We ran TASK on O-vacancy defect near the interface between GeO2 and Ge(110) (0.6 Å from interface 1 in a-GeO2, coordinated by 2 Ge) (remark: one site in one model; shallow levels aren't counted) and found that its stable charge q for E_V ≤ E_F ≤ E_C of Ge is 0.00 e.